Compound; Symmetry; Case; Functional; Remark; Result
trigonal Nb3TeI7; P3m1; gap: G0W0, wavelength: 1064, thickness: 500; r²SCAN+rVV10 with independent particles and G0W0's gap; on G0W0's gap; limiting solar efficiency of a film 500 nm thick 29.6 %
LaInO2; R-3m; -; an independent-particle absorption spectrum (r²SCAN, shifted to G0W0's gap); on G0W0's gap; "limiting solar efficiency of a film 500 nm thick 15.3 %; absorption coefficient at 315 nm 24.86 per μm; birefringence at 315 nm 1.401; refractive index at 315 nm 2.60"
antifluorite Mg2Ge; -; -; r²SCAN with independent particles and G0W0's gap; on G0W0's gap; "limiting solar efficiency of a film 500 nm thick 5.8 %; absorption coefficient at 1064 nm 0.00 per μm"
hexagonal NaNbTe2; P6_3/mmc; -; r²SCAN+rVV10 with independent particles and G0W0's gap; on G0W0's gap; limiting solar efficiency of a film 500 nm thick 17.5 %